First-principles data

crystal; space group; system; functional; remark; result
tantalum disulfide; #8; -; LDA; -; density of states within about 0.4 eV of the Fermi energy 0.523 states/eV per atom
Al2BaSe2Te2; #66; -; HSE06; -; atomic volume 32.9 Å³/atom
InIr2Zr; #123; -; HISS; -; density of states within about 0.4 eV of the Fermi energy 0.247 states/eV per atom
RbNa2AcI6; R3; neutral I vacancy (3-fold site), 30-atom cell; PBE0; -; "calculated largest eigenvalue gap in the neighborhood of the Fermi level 3.104 eV; calculated energy separation between the highest filled and lowest empty states 1.577 eV; total spin magnetic moment of the cell 1 μB; max. atomic spin moment ms 0.128 μB"
O9Sc4Sr3; #146; -; HSE06; -; "calculated largest eigenvalue gap in the neighborhood of the Fermi level 5.085 eV; calculated energy separation between the highest filled and lowest empty states 5.085 eV"
AsLa2P; #166; -; r2SCAN; -; "a 4.335 angstrom; cell length c 21.25 angstrom; calculated density 5.528 g/cc; mean NN distance 3.055 angstrom; min. internuclear distance 3.044 angstrom"
Al2Co; #123; neutral Al-on-Co antisite defect, 24-atom cell; LDA; -; density of states within about 0.4 eV of the Fermi energy 0.483 states/eV per atom
(010) MoNbW4 surface; #38; 6.3 Å film; HSE06; doubtful: the cells may differ in a second way, such as a distortion that only some of them made, so their differences needn't come from the stated change; work function φ 3.94 eV
Ba2GeIn4Sn3; #115; -; HSE06; -; density of states within about 0.4 eV of the Fermi energy 0.291 states/eV per atom
La5P4Sb; C2/m; -; r2SCAN; doubtful: it includes the strain energy of another functional's geometry; formation energy from the elements -1.73 eV atom⁻¹
(11-20) CaCu2Ge2Y surface; #164; 6.3 Å film; HISS; -; calculated bandgap 0.00 eV
(001) S2Sc3Se2 surface; #12; 19.1 Å film; PBEsol; -; surface energy 0.48 J/m²